Mg1 Na2 Pt3 (P6₃/mmc, no. 194) by r2SCAN meta-GGA -> V/N 18 Å³ per atom
Ga2 In1 Os1 (P4̄2₁m, no. 113) by r2SCAN+rVV10 -> V/N 19 Å³ per atom
CsSr3Nb8O16 (P21/m) by r2SCAN meta-GGA -> V/N 14 Å³ per atom
Au2 N11 Ta12 (P6₃/mmc, no. 194) by r2SCAN meta-GGA -> V/N 12 Å³ per atom
Ac2 Hf1 Mg1 Te6 (P2₁/c, no. 14) by r2SCAN+rVV10 -> V/N 33 Å³ per atom
S40 Ta5 V16 (Pm, no. 6) by r2SCAN meta-GGA -> V/N 19 Å³ per atom
K3Gd3O5NH (C2/m) by r2SCAN meta-GGA -> V/N 16 Å³ per atom
Ba2Pt3O8 (R-3m) by r2SCAN meta-GGA -> V/N 16 Å³ per atom
Cu1 Mo2 N3 (P6̄m2, no. 187) by r2SCAN meta-GGA -> V/N 11 Å³ per atom
ZnV7O17 (C2/m) by r2SCAN+U -> V/N 14 Å³ per atom
As2 B3 P1 (Imm2, no. 44) by HSE06+D3 -> V/N 13 Å³ per atom
pirquitasite (silver zinc tin sulfide) (I4̄, no. 82) by r2SCAN+rVV10 -> V/N 23 Å³ per atom
Ag2HgGeSe2S2 (Pc) by r2SCAN meta-GGA -> V/N 25 Å³ per atom
BaLa2ZnTe5 (I4/mcm) by HSE06 hybrid DFT -> V/N 33 Å³ per atom
Mg24 O32 Ru1 Zn7 (Pm3̄m, no. 221) by r2SCAN meta-GGA -> V/N 9 Å³ per atom
B2 Hf1 O5 (P3₁21, no. 152) by r2SCAN meta-GGA -> V/N 8 Å³ per atom
ordered Mg₀.₅Cd₀.₅Ti₁₈Si₈N₉ (P6̄m2, no. 187) by r2SCAN meta-GGA -> V/N 12 Å³ per atom
Ac3 Cu4 Si4 (I4/mmm, no. 139) by r2SCAN meta-GGA -> V/N 21 Å³ per atom
Cd1 Ni2 Y2 (P4/mbm, no. 127) by DFT (PBEsol) -> V/N 19 Å³ per atom
Mg6 S1 Se5 (C2/m, no. 12) by r2SCAN meta-GGA -> V/N 20 Å³ per atom
mercury titanate (R3̄, no. 148) by r2SCAN+U -> V/N 12 Å³ per atom
Cu3 In1 (Pm3̄m, no. 221) by r2SCAN meta-GGA -> V/N 14 Å³ per atom
K4 Nb12 O19 (I4/mmm, no. 139) by r2SCAN meta-GGA -> V/N 13 Å³ per atom
Ba2Mo2O3(O2)F8 (P1) by r2SCAN meta-GGA -> V/N 15 Å³ per atom